Computed values

Task: estimate the r2SCAN+U result for MgNiO$_{2}$ in R-3m, #166.
Answer: maximum local spin magnetic moment μ$_{spin}$ within a sphere 1.69 μ_B